r2SCAN+D3(BJ)-ATM gives LuNbO4 (No. 14) an average volume per atom of 12.7 Å³ per atom.

GGA-PBEsol gives LaNi3Rh2 (No. 65) a DOS within ~0.2 eV of E_F of 1.050 states/eV per atom, a Drude plasma energy ħω_p averaged over directions of 4.168 eV and an orientation-averaged ρλ product of 9.378 10⁻¹⁶ Ω m².

BLYP predicts that TiPtCu4 (No. 216) has a DOS within ~0.2 eV of E_F of 0.385 states/eV per atom.

Experimentally, unstrained MnSi (P213) has a band gap of 0 eV (a metal, no gap). HSE gives B20 MnSi (No. 198) (+2.25% equibiaxial strain in (001)) a calculated band gap E_g of 0.00 eV.

rVV10 predicts that H5NI2 (No. 44) has a B_0 of 13 GPa.

N12 predicts that V3O4 (No. 139) (cell parameters taken from Ti3O4) (remark: doubtful) has a total magnetic moment per atom of 0.18 μB per atom.

r²SCAN gives TiCuPtAl (No. 216) a DOS within ~0.2 eV of E_F of 0.373 states/eV per atom and a mean Fermi velocity ⟨v_F⟩ of 2.710 10⁵ m/s.

r²SCAN predicts that SrPdRuGe2 (No. 119) has an intrinsic resistivity at 300 K of 18.1 μΩ-cm.

HSE predicts that PdCuZnAl (No. 216) has an enthalpy of formation of -0.55 eV/atom.

HSE gives TiNiRu5 (No. 123) (remark: without LO-TO splitting) a highest-frequency Γ mode without LO–TO splitting of 310 cm-1.

r²SCAN gives NbNiCd (F-43m) an enthalpy of formation of 0.25 eV/atom.

r²SCAN predicts that KNa2POS3 (Cm) (+4.5% biaxial strain in the (001) plane, other dimensions held) has an average nearest-neighbor distance ⟨d_NN⟩ of 2.136 Å, a shortest O–neighbor distance in the first coordination shell of 1.533 Å and a d_max from O to its first coordination shell of 1.533 Å.

MACE-MPA-0+D3(BJ) (machine-learned potential) predicts that CsTiO6I (No. 149) (remark: without LO-TO splitting) has a highest-frequency Γ mode without LO–TO splitting of 666 cm-1.

r²SCAN predicts that ordered Sc0.5Al0.5N (No. 12) (under uniaxial strain of +1% in the [100] direction) has a ΔE vs. the undeformed cell of 1.391 meV per atom and a σ (uniaxial, tension positive) of 4.738 GPa.

r2SCAN+SOC predicts that Fr2GeCl4 (No. 139) has an average volume per atom of 35.4 Å³ per atom.

r2SCAN+D3(BJ)-ATM predicts that ordered ZnGe0.5Si0.5P2 (No. 82) has an enthalpy of formation of -0.34 eV/atom.

r²SCAN gives ordered Hf0.5Zr0.5Rh3 (No. 123) (cell parameters taken from HfNbRh6) an intrinsic resistivity at 300 K of 10.2 μΩ-cm.

HSE gives ScRh2PtB (P4/mmm) an enthalpy of formation of -1.02 eV/atom.

r²SCAN predicts that YRuAl (No. 187) (cell parameters taken from YRuGa) has a basal-plane resistivity scaling figure of merit (ρ_0λ) of 9.053 10⁻¹⁶ Ω m² and a ρλ figure of merit for c-axis transport of 24.46 10⁻¹⁶ Ω m².

GAM gives HfPd2Si (No. 194) (cell parameters taken from HfPd2Al) a DOS within ~0.2 eV of E_F of 0.631 states/eV per atom.

MACE-MPA-0 (machine-learned potential) predicts that MoAs2 (P-6m2) (remark: doubtful: it relaxed to a cell whose proportions differ from the given one's by over 8%) has an enthalpy of formation of -0.20 eV/atom.

GGA-PBEsol gives AgZn3InS5 (No. 1) an average volume per atom of 20.9 Å³ per atom.

GGA-PBEsol gives La3SeS2 (P-3m1) (on the lattice of Y3SeS2) a basal-plane ρ_e-ph at room temperature of 11.79 μΩ-cm, a phonon contribution to the c-axis resistivity at room temperature of 11.63 μΩ-cm, a λ of 0.308 and an electron mean free path at room temperature of 10.83 nm.

HSE gives Sr2CaLaIr (P4/mmm) an average volume per atom of 40.6 Å³ per atom.